Calculated properties

HSE06 predicts that a neutral vacant Br site (Va_Br) in Fr₂PoCl₄Br₂ (I4/mmm) (36-atom cell, chemical potentials of the pure elements) (remark: doubtful: it includes the strain energy of another functional's geometry) has a defect formation energy of 1.8 eV. BLYP predicts that NaLiScSbS₄ (P2/m) has a formation enthalpy of -1.3 eV atom⁻¹. WC gives the (001) facet of Ta₄In (I4/m) (slab thickness = 5.2 Å) an electron work function of 3.8 eV. GGA-PBEsol gives In₂SnTeO₈ (Cmmm) a transverse elastic wave velocity in the polycrystal of 3.270 km s⁻¹ and a Debye characteristic temperature from elastic data of 469.8 K. GGA-PBEsol gives Cu-site As (As_Cu) (site 1 of 2) in permingeatite (Cu₃SbSe₄) (1-in-12 replacement) a substitution energy of 1.5 eV. HSE12s+SOC gives the (100) facet of Sr₂HfS₄ (Pbam) (slab thickness = 14.6 Å) (remark: doubtful: it includes the strain energy of another functional's geometry) a surface energy γ of 0.9 J m⁻². vdW-DF2 gives a neutral vacant In site (Va_In) (next to 1 N) in ordered In₁.₅Ga₁.₅N₂As (Cm) (36-atom cell, chemical potentials of the pure elements) (remark: doubtful: it includes the strain energy of another functional's geometry) a defect formation energy of -1.9 eV. GGA-PBEsol gives N-site P (P_N) in FeRhCo₂N (P2/m) (1-in-6 replacement) a D(E) averaged from about 0.4 eV below to about 0.4 eV above EF of 1.054 states/eV per atom, a spin polarisation near the Fermi level of -28.70 %, a M_tot per cell of 34.67 Bohr magnetons and a maximum atom-resolved spin moment of 2.497 Bohr magnetons. optB88-vdW predicts that Sr₂Pd₃CuZn₄ (P-4m2) has a D(E) averaged from about 0.4 eV below to about 0.4 eV above EF of 0.369 states/eV per atom. MN15-L gives La3Te4 (I-43d) a D(E) averaged from about 0.4 eV below to about 0.4 eV above EF of 0.703 states/eV per atom. GGA-PBEsol predicts that a neutral vacant La site (Va_La) in La₂ScPd₄Si₃ (P-4m2) (30-atom supercell) has a D(E) averaged from about 0.4 eV below to about 0.4 eV above EF of 0.614 states/eV per atom. r²SCAN predicts that a neutral H interstitial (Hᵢ) in tellurium trioxide (P6₃22) (48-atom supercell) has a largest displacement of a host atom of 0.118 Å.